DFT results

Tl2InWO3F3 (R3) by SCAN+rVV10 -> strong optical absorption onset E_onset at 10 μm⁻¹ 3.117 eV, reflectance R at λ = 589 nm 15.58 %, real part of the complex refractive index at 589 nm 2.304, optical constant k at λ = 589 nm 0.000, real part of the complex refractive index at 193 nm 2.215, optical constant k at λ = 193 nm 1.509
Y5CS5 (C2/m), (100) surface, 5.7 Å film by r²SCAN -> electronic density of states near the Fermi level (within about 0.2 eV) 0.289 states/eV per atom
intermetallic Ti4Co (I4/m) by HISS -> electronic density of states near the Fermi level (within about 0.2 eV) 0.695 states/eV per atom
CdZn3S2Se2 (P-4m2), P substituting for S, 1 in 8 by DFT-LDA (remark: doubtful: it includes the strain energy of another functional's geometry) -> substitutional energy 2.3 eV
Bi6MoO12 (R-3), S substituting for O (next to 2 Bi), 1 in 24 by r²SCAN (remark: doubtful: the cells may differ in a second way, such as a distortion that only some of them made, so their differences needn't come from the stated change) -> substitutional energy 2.6 eV
Al4PAs2Sb (I-4) by GFN1-xTB (tight binding) -> stiffness matrix element C44 36.29 GPa, highest zone-center phonon frequency of the computed cell 400.4 cm^-1, Poisson's ratio ν_H in the Hill approximation 0.326, calculated Vickers hardness (empirical relation) 4.170 GPa, v_L (polycrystal) 5.292 km s⁻¹, transverse acoustic velocity v_T in polycrystalline form 2.690 km s⁻¹
Pd2Ge (palladium germanide) (I4/mmm), neutral Pd monovacancy, 24-atom supercell, Pd-rich conditions by r²SCAN -> energy of formation 1.5 eV
ZrSiS4 (P2/m) by r2SCAN+D3(BJ) -> volume 21 Å³ per atom
NaBaAgSnSe4 (I-4), (100) slab, 3.7 Å thick film by HSE -> computed energy gap 2.7 eV
AgBS2 (I-42d) by GGA-PBEsol -> static dielectric constant ε_0 10
MoRu3Si2 (molybdenum ruthenium silicide), (110)-cut slab, ~8 Å thick, indexed on the ordered crystal's axes, outermost Ru replaced by Pt by rev-vdW-DF2 -> electronic density of states near the Fermi level (within about 0.2 eV) 0.563 states/eV per atom
Nb4AlC3 (P63/mmc), Li substituting for Nb (3-fold site), 12.5% Li by TM -> electronic density of states near the Fermi level (within about 0.4 eV) 0.316 states/eV per atom
CsCaHF2 (P4/mmm), Rb-on-Cs substitution, sublattice concentration 1/8 by GGA-PBEsol -> substitutional energy 0.1 eV
Cs2SnCl4Br2 (I4/mmm), (100) surface, 3.8 Å film by HSE -> conduction band minimum below the vacuum level 3.6 eV
AlGeO3 (P-31m), (10-10) slab, 4.2 Å thick film by WC -> conduction band minimum below the vacuum level 3.7 eV
intermetallic FeIr3 (Pm-3m), In-on-Ir substitution, sublattice concentration 1/24 by r2SCAN+rVV10 (remark: doubtful) -> net spin magnetisation per cell 29.99 Bohr magnetons
intermetallic TaIr2 (Pnma), Nb-on-Ta substitution, sublattice concentration 1/8 by HSE -> electronic density of states near the Fermi level (within about 0.4 eV) 0.345 states/eV per atom
SrSbO2Cl (P2_1/m) by GGA-PBEsol -> computed energy gap 3.4 eV
TiMn2Sb (titanium manganese antimonide) (Fm-3m) by PBEsol+DMFT -> largest long-lived d-shell local moment in the paramagnetic state 0.507 Bohr magnetons, largest instantaneous d-shell moment m_inst 1.958 Bohr magnetons
ZrCu2Ga (P63/mmc), (10-10) surface, 10.8 Å film by DFT-LDA -> electronic density of states near the Fermi level (within about 0.2 eV) 0.490 states/eV per atom
intermetallic RuCu8Al3 (P3m1) by r²SCAN -> formation energy from the elements -0.2 eV per atom
Mn12Ge5 (manganese germanide) (R32), neutral Mn monovacancy (9-fold site), 34-atom supercell, Mn-rich conditions by r2SCAN+rVV10 (remark: doubtful: it includes the strain energy of another functional's geometry) -> energy of formation 0.5 eV
lead diselenide (PbSe2) (I4/mcm), W-on-Pb substitution, sublattice concentration 1/8 by HSE -> computed occupied-unoccupied gap 0.000 eV
ScIn2Se4 (scandium indium selenide) (R-3m) by BEEF-vdW -> computed energy gap 0.0 eV
MgGa2Te4 (magnesium gallium telluride) (R-3m), atomically thin sheet, 1 monolayer by HISS -> IP 5.1 eV
Al3PAsSb (C222_1), (110) slab, 11.0 Å thick film by TASK -> conduction band minimum below the vacuum level 3.8 eV
CaPb4S5 (calcium lead sulfide) (I4/m), Sb-on-Pb substitution, sublattice concentration 1/12 by r2SCAN+SOC (remark: doubtful: it includes the strain energy of another functional's geometry) -> substitutional energy 1.4 eV
KTlO2 (potassium thallium oxide) (R-3m), (11-20) slab, 3.4 Å thick film by HSE -> computed smallest valence-to-conduction band gap at the same k-point 3.186 eV
Sc8InS4 (scandium indium sulfide) (I4/m), neutral S monovacancy, pure-element reservoirs, 26-atom supercell by GGA-PBEsol -> energy of formation 4.4 eV
intermetallic NbPd (P4/mmm) by SCAN+rVV10 -> electronic density of states near the Fermi level (within about 0.2 eV) 0.765 states/eV per atom, mean Fermi velocity ⟨v_F⟩ 5.339 10⁵ m/s
intermetallic Hf3Ta3Zr2V (R3) by r²SCAN -> volume 20 Å³ per atom
intermetallic SrPtZn (P4/nmm), (100) slab, 8.7 Å thick film by HSE -> computed energy gap 0.0 eV